Calculated properties

When the (001) Mn2CoO3 surface (Immm) (4.5 Å thick film) is calculated with DFT-PBE, the mean density of states in a window of roughly ±0.2 eV centred on EF is 0.706 states/eV per atom, the spin polarization around the Fermi energy is -30.39 % and the maximum atom-resolved spin moment is 4.522 Bohr magnetons.
When RuCuAl4 (R-3m) is calculated with PET-OMat-S (machine-learned potential), the second-order elastic constant C44 is 27.71 GPa.
We ran DFT (LDA) on theta-Al2Cu (remark: doubtful: it includes the strain energy of another functional's geometry) and found that its formation energy per atom is -0.18 eV/atom. Measurements on it find a formation enthalpy of -9.75 kcal/mol (298 K).
When Cd substituting for Sr in calcite-type SrCO3 (R-3c) (1 in 8) is calculated with DFT (r2SCAN), the cell length a is 5.157 Å, the unit-cell parameter c is 18.21 Å, the average of the 6 shortest interatomic distances from the doping site is 2.351 Å and the volume change per atom is -3.350 %.